{"compound": "wurtzite GaN", "space_group": "P63mc", "system": "Zn on Ga's site next to a vacancy of N, in its lowest form at each charge", "method": "DD-r²SCAN", "remark": "not checked against measurements", "defect relaxation volume for q = 0 [Å3]": -1.3, "slope of the defect formation energy versus biaxial strain in the (001) plane (tensile positive) for charge state 0 [meV/%]": 38, "slope of defect formation energy vs. axial tensile strain, uniaxial stress in the [100] direction, q = 0 [meV/%]": 13}
{"compound": "amorphous ternary oxide containing gallium and zinc in a mole ratio of 5 to 1", "system": "O atom (bonded to 2 Ga and 1 Zn at 1.83 to 1.94 Å), quenched sample no. 7, free of defects", "method": "r²SCAN with semicore states", "remark": "such values missed their lab check; a learned potential made the glass", "¹⁷O QCC (C_Q) [MHz]": 6.52}
{"compound": "the reaction SiH2I2* → SiHI2* + H* on Ru/Si-terminated CsCl-type RuSi(110) precovered with 3.1 PF3 per nm²", "system": "0.97 nm² cell", "method": "harmonic transition-state theory on rev-vdW-DF2", "remark": "this method missed its lab check on clean surfaces' barriers", "log10 of the reverse reaction rate per site in s⁻¹ at unit coverages and 300 °C": 4.9, "log10 of the reactive sticking coefficient at 300 °C, neglecting site blocking by the layer": 0.0}
{"compound": "amorphous Ga-Zn oxide (Ga:Zn = 1:1)", "system": "Zn atom (bonded to 4 O; 3.77 Å from the defect) at an O vacancy (charge +2; the missing O was bonded to 2 Ga and 2 Zn; nearest metals Ga at 1.9 Å, Zn at 2.2 Å, Zn at 2.3 Å, Ga at 3.3 Å and Zn at 3.6 Å)", "method": "LAK on r²SCAN geometries", "remark": "such values missed their lab check; a learned potential made the glass; includes a lasting rearrangement of the glass", "C_Q (e²qQ/h) of ⁶⁷Zn [MHz]": -29.5}
{"compound": "F- and NH-bearing amorphous Si3N4, restructured, with 6.9 HF/nm² adsorbed", "system": "removal of one surface atom as NH3(g), cell area 1.16 nm²", "method": "r²SCAN+rVV10", "remark": "not checked against measurements; a rebuilt layer, which a real surface needn't reach; an upper bound; one patch of a glass that a learned potential made", "energy of removal at the most favourable site found, using surface ligands where any are needed [eV]": 0.49}
{"compound": "H-covered Si(001)-2×1", "system": "reaction CH3(g) + H* → CH4(g) (abstraction by a radical) at a surface Si atom, 2.36 nm² cell", "method": "r²SCAN+rVV10", "remark": "its k-points omit Γ, so the gap may be too wide", "vacuum-referenced LUMO level of the slab after the step and desorption of any gaseous product [eV]": -3.90}
{"compound": "V_Si with 3 H atoms added, near the interface of Si3N4 on Si(001)", "system": "distance from interface 1 into the Si: 3.8 Å", "method": "DFT (r2SCAN)", "remark": "one site in one model; not checked against measurements", "total energy gain from adding 3 free H atoms, charge state +1 throughout [eV]": 9.13}
{"compound": "amorphous Zn2SiO4", "system": "reaction Si-O + H2 → Si-H + H-O of one molecule with one Si-O bond, at one 1.65 Å bond picked for a low product, with the attacked Si bonded to 4 O, and the leaving O to 1 Si and 2 Zn at angles of 91° and 111° to the bond", "method": "PBE0-D3(BJ) on r²SCAN+rVV10 geometries", "remark": "the same calculation in r2SCAN+rVV10 missed its lab check on reaction energies; a learned potential made the glass; other bonds change too; the search is unsure in glasses with a metal; reducing the cations instead may be far more favourable", "reaction energy ΔE referenced to the isolated molecule and the bare glass, negative if favorable [eV]": 0.16}
{"compound": "amorphous ternary oxide containing indium and zinc in a mole ratio of 1 to 1", "system": "O atom (of a hydroxyl; neighbours In at 2.19 Å (which has 6 O), In at 2.22 Å (6 O); H at 0.974 Å; 0.97 Å from the defect) at interstitial H (charge -1; as a hydroxyl; nearest metals Zn at 2.6 Å, Zn at 2.6 Å, In at 2.7 Å, In at 2.7 Å and Zn at 3.0 Å)", "method": "LAK ΔSCF on r²SCAN geometries", "remark": "a learned potential made the glass; it may ionize in a larger cell; metals trap two of the electrons, and in HSE06 such forms are almost never as stable as charge +1; includes a lasting rearrangement of the glass; without the cell's charged background, about 0.2 eV higher per unit of positive charge", "XPS chemical shift ΔE_b of the O 1s level relative to its mean in the defect-free film [eV]": 1.00}
{"compound": "an O vacancy with added S near the interface of amorphous HfO2 on amorphous InGaZnO4", "system": "0.8 Å into the amorphous InGaZnO4 from interface 1", "method": "TASK", "remark": "one site in one model; a metastable level in HSE06; the passivant doesn't stay bonded at the defect; includes a wider rearrangement of the stack; an unsure charge correction; the same calculation in HSE06 missed its lab check", "(+6/+5) charge transition level above the a-InGaZnO4 VBM [eV]": 1.27}
{"compound": "zinc-blende GeSi", "space_group": "F-43m", "system": "point defect Pd_Ge", "method": "DD-RSH-CAM", "remark": "unreliable, as a larger cell changes the relaxation energy greatly", "reorganization energy for hole capture by the q = -1 defect [eV]": 0.18}
{"compound": "SrTiO3(001) (tetragonal, TiO2-terminated), starting from the bare surface, with 5.0 O per square nanometre exchanged for 2 F apiece", "system": "removal of one surface atom as SrF2(g), cell area 1.21 nm²", "method": "HSE06//r²SCAN+rVV10", "remark": "not checked against measurements; a rebuilt layer, which a real surface needn't reach; an upper bound; the slab may be too thin", "energy of removal at the most favourable site found, using surface ligands where any are needed [eV]": 5.38}
{"compound": "bare NiAl(110) surface", "system": "ordered monolayer of the thiol C12H10S (R-SH → RS* + ½ H2, R = biphenyl-4-yl), 2-molecule cell, 3.46 molecules/nm²", "method": "r²SCAN+rVV10 on rev-vdW-DF2 geometries", "remark": "not checked against measurements", "energy of reaction per attached molecule starting from the unfunctionalised substrate and the gas (negative if downhill) [eV]": -1.89, "substrate workfunction (WF) before SAM deposition [eV]": 4.88}
{"compound": "gas-phase oxidative addition MoHCp(CO)2 + H2 → MoH3Cp(CO)2", "method": "ωB97M-V//ωB97X-D3(BJ)", "remark": "this method missed its lab check on activation energies", "H(TS) − ΣH(isolated starting reactants) at 298 K for step 2 of 2 on the singlet path [kJ mol⁻¹]": -112.4}
{"compound": "bare TiN(100) surface", "system": "O atom (in CO; bonded to C) of the adsorbed product of the step CCTBA → CO* + C11H10Co2O5* (CCTBA dissociates at its Co-C bond), surface concentration Γ = 0.86 nm⁻²", "method": "RPBE ΔSCF on r²SCAN+rVV10 geometries", "remark": "not checked against measurements; the product may have lower forms", "ΔE_B(O 1s) + Φ(adsorbate-free surface), relative to gaseous Co2(CO)6(HC≡CtBu), O bonded to C [eV]": -3.56}
{"compound": "wurtzite aluminium nitride", "system": "(Si_Al + Ga_Al) complex, charge +1, C1 symmetry, atom: the defect's Si, with 4 N as neighbours", "method": "HSE06 at r²SCAN's lattice", "highest single-atom vibrational wavenumber with all other atoms frozen [1/cm]": 564}
{"compound": "hafnium zirconate (HfZrO4)", "space_group": "Pc", "system": "(Sr_Hf + La_Zr) complex, polar orthorhombic phase, Hf and Zr in alternate (001) planes, charge 0, spin 1/2, about C1 symmetry, nucleus: Zr with 8 O at 2.03 to 2.59 Å, 2.2 Å from the atom with the most spin", "method": "r²SCAN on HSE06 geometries", "remark": "the defect's images may have set the spin's place", "quadrupole interaction constant eQV_zz/h for zirconium-91 [MHz]": 40.6, "spin density integrated over the atom's Voronoi cell [electrons]": -0.016}
{"compound": "bare wurtzite ZnO(10-10)", "system": "ordered monolayer of the carboxylic acid C11H5F17O2 (R-COOH → RCOO* + H*, R = 1H,1H,2H,2H-perfluorodecyl, H* on a surface anion), 1-molecule cell, 2.98 molecules/nm²", "method": "rev-vdW-DF2", "remark": "not checked against measurements", "energy of reaction per attached molecule starting from the unfunctionalised substrate and the gas (negative if downhill) [eV]": -3.01, "area-normalized reaction energy with respect to the uncoated substrate and the vapor (negative values favorable) [eV/nm²]": -9.0}
{"compound": "zinc-blende indium monophosphide", "space_group": "F-43m", "system": "(Se_P + C_P) complex, charge 0, Cs symmetry, local vibrational mode: the highest of 3, mainly a stretch of In-C", "method": "DFT (r2SCAN)", "harmonic isotope shift ν(¹³C) − ν(¹²C) for substitution of the defect C atom [1/cm]": -20.5}
{"compound": "clean Mo(110)", "system": "surface Mo atom (bonded to 10 Mo, and to Si of the adsorbate; 0.1 Å above the adsorbate-free surface's top heavy atom; one of 3 alike) beside intact adsorbed SiH2, surface concentration Γ = 0.89 nm⁻²", "method": "r²SCAN+rVV10", "remark": "at best metastable, as a reacted form is lower", "shortest Mo-Mo bond distance [Å]": 2.70, "upper end of the Mo–Mo bond-length range [Å]": 3.17, "Mo(surface)-Si(adsorbate) bond distance [Å]": 2.79}
{"compound": "In-Ga-Zn oxide (amorphous, 2:1:3 metal atomic ratio)", "system": "O atom (bonded to 2 In and 2 Zn at 2.03 to 2.32 Å), quenched sample no. 6, free of defects", "method": "LAK on r²SCAN geometries", "remark": "such values missed their lab check; a learned potential made the glass", "¹⁷O QCC (C_Q) [MHz]": -2.37}
{"compound": "ZB gallium monoarsenide", "system": "(V_As + C_As) complex, charge 0, C1 symmetry, local vibrational mode: the 2nd highest of 3", "method": "RPBE at r²SCAN's lattice", "harmonic vibrational frequency (64-site supercell, single k-point) [1/cm]": 569}
{"compound": "bare (110) surface of GaP", "system": "etch step *PH2 + *PH → *P + PH3(g) (PH3 forming from PH2 and a neighbouring PH; once the site has reacted with 3 HCl), in-plane cell area of 1.25 nm²", "method": "transition-state theory on HSE06-D3(BJ)//r²SCAN+rVV10", "remark": "not checked against measurements; the initial surface may have a lower form; the products lie above the transition state", "log (base 10) of the elementary rate constant for barrier crossing, in 1/s, at a temperature of 25 °C": -17.6, "log (base 10) of the elementary rate constant for barrier crossing, in 1/s, at a temperature of 250 °C": -4.0, "log (base 10) of the elementary rate constant for barrier crossing, in 1/s, at a temperature of 600 °C": 3.3}
{"compound": "HF* → F* + H* on tetragonal WSi2(112), Si termination, F precoverage 16.9 nm⁻²", "system": "A = 1.24 nm²", "method": "rev-vdW-DF2", "remark": "this method missed its lab check on clean surfaces' barriers; the surface itself rearranges; the layer has a lower arrangement that the search missed; may include a further rebuilding of the surface", "energy barrier for the surface reaction from the adsorbed initial state [eV]": 0.88}
{"compound": "4H-carborundum", "system": "(Ge_Si + F_C) complex, 4H polytype, charge 0, spin 1/2, on the hexagonal site of Si and the quasi-cubic site of C, about C1 symmetry, nucleus: Si with 4 C at 1.89 to 1.90 Å, 2.66 Å from the atom with the most spin", "method": "PBEsol on HSE06 geometries", "spin density integrated over the atom's Voronoi cell [electrons]": 0.062}
{"compound": "exit-channel complex of the gas-phase RuOF4 + Al(C2H5)3 → RuO(C2H5)F3 + Al(C2H5)2F ligand exchange", "system": "spin multiplicity 1", "method": "ωB97X-D3(BJ)", "entropy with respect to the infinitely separated reactants (298 K, 1 bar) [J/(mol K)]": -186.7, "length of the additional F-Al bond between the two reactants [Å]": 1.82, "MBO of the extra F–Al bond between the two reactants": 0.55, "overall charge on the first reactant's atoms by Hirshfeld (stockholder) partitioning [e]": -0.18}
{"compound": "rhombohedral barium titanium oxide", "system": "point defect Cd_Ba", "method": "DD-RSH-CAM", "remark": "a further charge may be stable", "highest thermodynamically stable charge state [e]": 4, "lowest stable charge state q [e]": 0.00}
{"compound": "low-cristobalite SiO2(101) carrying 4.9 single (Q³) SiOH groups per 100 Å²", "system": "reaction Ta-O-H* + AlMe3 → Ta-O-AlMe2* + CH4 (next cycle's ligand exchange; following O-H* + TaCl5 → O-TaCl4* + HCl and then O-TaCl4* + H2O → O-TaCl3(OH)* + HCl and then O-TaCl3(OH)* + H2O → O-TaCl2(OH)2* + HCl and then O-TaCl2(OH)2* + H2O → O-TaCl(OH)3* + HCl and then O-TaCl(OH)3* + H2O → O-Ta(OH)4* + HCl; the grafted Ta is bonded to one O and one OH of the surface), simulation cell of area 1.63 nm²", "method": "r²SCAN+rVV10", "ZPE contribution to E_a (from the adsorbed state) [eV]": -0.09, "zero-point energy correction to the transition-state energy relative to the separated reactants [eV]": -0.01, "ΔZPE_ads (pre-reaction state) [eV]": 0.08, "ZPE correction to the reaction energy from separated reactants to separated products [eV]": 0.10}
{"compound": "Sc2O3 in the amorphous state", "system": "one Kr atom, at one cell's bottleneck, in a ring of 5 Sc and 5 O atoms, centred 1.99 Å from the nearest atom of the undisturbed glass, closest contact Kr to O 2.43 Å", "method": "rev-vdW-DF2 on r²SCAN+rVV10 geometries", "remark": "not checked against measurements; a learned potential made the glass; bonds of the glass change; a lower path may be missing", "energy barrier for permeation from the gas phase to the highest saddle point on the most favourable path through the glass [eV]": 5.63, "percolation barrier for diffusion through the glass, measured from the deepest site [eV]": 2.89}
{"compound": "AuAl2", "space_group": "Fm-3m", "system": "free-standing 0.85 nm thick (110) film, 4 atomic layers", "method": "RPBE on rescaled r²SCAN geometries", "DOS at E_F [states/(eV atom)]": 0.459}
{"compound": "a parallel bilayer of MgCl2 on PtS2 in AbC AbC stacking", "system": "sites lettered from the bottom, anions in capitals, strained to a common lattice", "method": "HSE06-D3(BJ) on r²SCAN+rVV10 geometries", "remark": "not checked against measurements", "electrostatic potential difference (vacuum above minus vacuum below) [mV]": 157.0}
{"compound": "loss of one H atom from adsorbed CH2OH to the Si/Ti-terminated Ti5Si3(0001) surface, leaving HCHO* and H*", "method": "rev-vdW-DF2", "remark": "not checked against measurements; the program warned about an electronic state", "energy change of the surface reaction, each species adsorbed on its own [eV]": -1.85}